According to rev-vdW-DF2, Cu(100) with P at the transition state for inward diffusion (1.7 P/nm², most stable surface site ↔ most stable subsurface site at 2.15–4.3 Å depth) (remark: the saddle leads to a state with a displaced host atom) has a P vibrational frequency (lower of two transverse modes, frozen lattice) of 397 cm-1 and a higher of the two P vibrational frequencies perpendicular to the path (host atoms fixed) of 399 cm-1.
According to HISS, F on O's site in HfZrO4 (Pc) (on the O site with 1 Hf + 2 Zr neighbours at a mean 2.11 Å, net spin 0 μB at charge +1 and 1 μB at charge 0, in a metastable form at charge +1) (remark: such values missed their lab check) has a Franck-Condon photoionization energy for electron release from charge 0 of 1.63 eV.
According to HSE06 + one-dimensional multiphonon theory, N on O's site next to a vacancy of In in bixbyite In2O3 (Ia-3) (on the In site with 6 O neighbours at a mean 2.19 Å, net spin 1 μB at charge +1 and 2 μB at charge 0, in a metastable form at charge +1) (remark: one charge is never the lowest (negative U); other routes probably dominate; such values missed their lab check badly, and real capture can be far faster) has an electron trapping cross-section at 300 K, direct multiphonon mechanism, trap charge +1 before capture of 3.9e-17 cm², an electron trapping cross-section at 150 K, direct multiphonon mechanism, trap charge +1 before capture of 8.1e-18 cm², an electron trapping cross-section at 450 K, direct multiphonon mechanism, trap charge +1 before capture of 6.8e-17 cm², an electron trapping coefficient at 300 K via direct multiphonon emission, trap charge state +1 prior to capture of 9.7e-10 cm³/s and an E_σ for electron capture near 300 K, initial charge state q = +1 of 0.05 eV.
At the r2SCAN level, HfO2 in the antipolar Pbca structure with a cation-site Ce doping level of 6.25% (epitaxial constraint: polar phase (001), biaxial strain +1%, orientation of lowest energy for this phase, 1 SQS, Hf30Ce2O64) (remark: not checked against measurements) shows a computed band gap (counting any defect levels) of 2.44 eV.
At the PBEsol level, randomly placed Ti atoms on Sc sites in Al3Sc (Pm-3m) (5.8 per 100 lattice sites, or 23% of the Sc sites) shows a mass per unit volume of 3.18 g/cc and a volume change relative to the perfect crystal with the same number of lattice sites (uncertainty at least 0.5 percentage points) of -2.5 %.
According to B3LYP-D4/C-PCM, the first transition state in the aqueous cleavage of the Si-Si bond of SiF3-SiH2PH2 (a cluster model of phosphorus-doped silicon) by HF (3 further explicit waters, etchant at 1 mol/L, associative path; at this point: Si-F forms, Si-O forms and H transfer) has a Si–Si distance to the leaving group of 2.351 Å and a magnitude of the imaginary wavenumber of 171 cm-1.
At the RPBE ΔSCF on r2SCAN+rVV10 geometries level, a C atom (in C5O5W; bonded to O and W; one of 2 alike) of reacted W(CO)6 (split into C5O5W (on Ta) and CO (on Ta)) on pristine Ta(110) (θ = 0.81 nm⁻²) (remark: its lab check passed, but had no case like this; other products may be lower) shows a C 1s core-level binding energy relative to E_F (calibrated against one experimental peak) of 285.54 eV.
At the r2SCAN+rVV10 level, the etch step (*Si)2(*SiF)SiF + NF3(g) → (*Si)(*SiF)SiF2 + *Si(NF2) (NF3 breaking the Si-Si back bond) on (2×1)-reconstructed Si(100) surface with each dimer atom capped by a single F (1.18 nm² slab model) shows a ZPE correction to the reactant adsorption energy of 0.02 eV.
According to HSE06 on r2SCAN geometries, an O atom (bonded to 2 In, 1 Ga and 1 Zn; 3.29 Å from the defect) at an O vacancy (charge 0; the missing O was bonded to 2 In, 1 Ga and 1 Zn; nearest metals Ga at 2.2 Å, Zn at 2.2 Å, In at 2.3 Å, In at 2.6 Å and In at 3.0 Å) in amorphous 2:1:1 indium-gallium-zinc oxide (remark: such values missed their lab check; a learned potential made the glass; includes a lasting rearrangement of the glass) has a ¹⁷O quadrupolar coupling constant C_Q of -2.29 MHz.
According to r2SCAN, Mg on Al's site next to interstitial H in rhombohedral LaAlO3 (R-3c) (charge -2, atom: Al with 6 O at 1.83 to 1.93 Å, 2.8 Å from the defect) has a net Bader charge on Al in the ground state of 2.51 e and a change in Al Bader charge relative to the perfect crystal of -0.01 e.
According to HSE06 on r2SCAN geometries, an O atom (bonded to 1 In, 1 Ga and 1 Zn; to 2 In, 1 Ga and 1 Zn without the defect; 1.81 Å from the defect) at an O vacancy holding two H (charge +2; as one H on metal and a hydroxyl; the missing O was bonded to 3 In and 1 Zn; nearest metals In at 2.2 Å, In at 2.4 Å, Zn at 2.5 Å, In at 3.1 Å and In at 3.2 Å) in amorphous 1:3:6 indium-gallium-zinc oxide (remark: such values missed their lab check; a learned potential made the glass) has a ¹⁷O quadrupolar coupling constant C_Q of 3.70 MHz.
At the r2SCAN level, an O atom (bonded to 2 Ga and 1 Zn at 1.81 to 2.07 Å) in amorphous Ga-Zn oxide (Ga:Zn = 5:1) (defect-free, quenched sample 8) (remark: such values missed their lab check; a learned potential made the glass) shows a ¹⁷O quadrupolar coupling constant C_Q of 4.79 MHz and a quadrupolar asymmetry parameter η_Q of 0.58.
At the r2SCAN + one-dimensional multiphonon theory with HSE06 coupling level, a vacant O site in cubic Sc2O3 (#206) (spin state with total moment 1 μB for defect charge +1 and 0 μB for defect charge 0) (remark: other routes probably dominate; such values missed their lab check badly, and real capture can be far faster) shows an electron trapping cross-section at 300 K, direct multiphonon mechanism, trap charge +1 before capture of 1.1e-14 cm².
According to r2SCAN+rVV10, Cl-adsorbed Ir(100) (θ = 0.9 Cl/nm², initially adsorbate-free surface) (A = 1.18 nm² per surface cell) (remark: from a provisional projection) has a mean Cl-Ir ICOHP for added Cl bonded to 2 Ir of -2.56 eV and a ⟨ICOBI⟩(Cl–Ir), added Cl, CN_Ir = 2 of 0.36.
At the r2SCAN+rVV10 with HSE06 band edges level, Bi incorporated on the Se sublattice in As2Se3 (#12) (at the 4i position with 3 As nearest neighbours at 2.58 Å on average) (remark: spin-orbit coupling matters here, and is left out; this method missed its lab check) shows a charge-state transition level (+/-) referenced to the VBM of 0.40 eV and a charge-state transition level (+/-) under the CBM of 0.66 eV.
According to HSE06, interstitial H near the interface of HfSiO4 on Si(001) (0.2 Å into the amorphous HfSiO4 from interface 2, the lower (001) face of Si against HfSiO4, bonded to 1 O at charge +1, bonded to 1 Si at charge -1) (remark: one site in one model; this method missed its lab check; includes rebonding) has an optical (vertical) transition level ε_opt(0→-1) above the valence band edge of Si of 1.15 eV, an ionic relaxation energy in charge state -1 after a vertical transition from charge state 0 of 0.44 eV, an optical (vertical) transition level ε_opt(-1→0) above the valence band edge of Si of 0.16 eV, an ionic relaxation energy in charge state 0 after a vertical transition from charge state -1 of 0.55 eV and a mass-weighted distortion ΔQ (0/-1) of 3.3 amu^½ Å.
According to transition-state theory with Eckart tunneling on ωB97M-V//ωB97X-D3(BJ), the gas-phase ligand exchange GeCl(CH3)3 + Al(CH3)3 → Ge(CH3)4 + Al(CH3)2Cl (remark: not checked against measurements) has a base-10 logarithm of the limiting high-pressure rate constant k_∞ in cm³ molecule⁻¹ s⁻¹ at 100 °C of -24.5, a base-10 logarithm of the limiting high-pressure rate constant k_∞ in cm³ molecule⁻¹ s⁻¹ at 200 °C of -22.5, a base-10 logarithm of the limiting high-pressure rate constant k_∞ in cm³ molecule⁻¹ s⁻¹ at 300 °C of -21.2 and a base-10 logarithm of the limiting high-pressure rate constant k_∞ in cm³ molecule⁻¹ s⁻¹ at 400 °C of -20.2.
At the optB88-vdW//rev-vdW-DF2 level, HCl adsorbed on Si-terminated PtSi(011) (axes b < a < c) precovered with 7.6 Pt per nm² (1.58 nm² cell) (remark: the same calculation in rev-vdW-DF2 missed its lab check on clean surfaces; an adsorbed state may be short-lived; the layer has a lower arrangement that the search missed) shows an adsorption energy ΔE_ads (exothermic negative) of -0.39 eV.
According to HSE06, C on Si's site near the interface of nitrided SiO2 on the polar faces of 4H-SiC (3.9 Å into the 4H-SiC from interface 2, the C face, (000-1), of 4H-SiC against nitrided SiO2, at a site bonded to 4 C) (remark: one site in one model; one charge is only metastable; this method missed its lab check) has a thermodynamic transition level ε(0/-1) relative to the valence band maximum of amorphous SiO2 of 6.02 eV, a (0/-1) charge transition level below the CBM of amorphous SiO2 of 1.45 eV, an E(0/-2) − E_V in terms of the 4H-SiC valence band edge of 3.36 eV, an E_C − ε(0/-2) of 4H-SiC of -0.23 eV, a thermodynamic transition level ε(0/-2) relative to the valence band maximum of amorphous SiO2 of 5.68 eV and a (0/-2) charge transition level below the CBM of amorphous SiO2 of 1.79 eV.
According to rev-vdW-DF2//r2SCAN+rVV10, the ligand transfer F* + BCl3 → Cl* + BFCl2, which hands Cl to a top Al atom (originally bonded to 5 F; already with 1 Cl in place of as many F) on α-AlF3(01-12) at its fivefold site (1.92 nm² cell) (remark: r2SCAN+rVV10 missed its lab check on barriers; no saddle was found; other bonds change too; the ligand ends on another atom) has an E_a from the adsorbed state of 0.35 eV.
At the HSE06 level, the Ti–vacancy complex (Ti_{Ga}–Va_{Ga}) in β-Ga2O3 (S = 1/2 center of charge +1 and roughly C2 symmetry, on one Ga site coordinated by 4 O at 1.84 Å on average and another by 4 O at 1.84 Å on average) (remark: the ground state is unsure; may be spin-contaminated) shows a sum of Ga atomic spin populations of -0.01 electrons, a sum of O atomic spin populations of 0.98 electrons and a sum of Ti atomic spin populations of 0.03 electrons.
According to RPBE//rev-vdW-DF2, Ni(EtCp)2 adsorbed on Ni/Si-terminated NiSi(111) precovered with 5.2 Cl per nm² (lateral cell area: 1.54 nm²) (remark: the same calculation in rev-vdW-DF2 missed its lab check on clean surfaces; the layer rearranges into a higher form than its reference, and a lower one may exist; the search may have missed a lower arrangement of the layer) has an adsorption energy ΔE_ads (exothermic negative) of 0.64 eV and a change in adsorbate binding energy from the clean surface (positive = weakened, negative = strengthened) of 1.23 eV.
According to TASK on r2SCAN geometries, SrTiO3 in the cubic Pm-3m structure with 2.08% of the O atoms replaced by H (1.0×10²¹ cm⁻³) (neutral dopants in a periodic supercell, undoped r2SCAN lattice parameters, without SOC) (remark: not checked against measurements) has a shift caused by doping in the lowest of the levels split from the top of the valence band of -0.248 eV, a Bloch spectral weight of the lowest level of the split VBM of 16 %, an energy shift upon doping of the second-lowest component of the split valence band maximum of -0.055 eV, a spectral weight carried by the second-lowest component of the split valence band maximum of 45 %, a change on doping of the energy of the third-lowest level split off the valence band edge of -0.003 eV and a spectral weight of the third-lowest level into which the valence band edge splits of 33 %.
At the r2SCAN ΔSCF level, Au incorporated on the Zr sublattice in m-ZrO2 (charge +1, atom: O with 3 Zr at 2.07 to 2.14 Å, 2.9 Å from the defect) (remark: such values missed their lab check) shows an oxygen 1s core-electron binding energy minus its value at the same site in the defect-free lattice of -0.48 eV, an O 1s XPS chemical shift vs. the mean of all oxygen sites in the defect-free crystal of -0.25 eV, an initial-state term of ΔE_B(O 1s) (defective minus perfect crystal, same site) of -0.46 eV and a final-state relaxation contribution to the O 1s BE shift from the perfect-lattice value at the same site of -0.02 eV.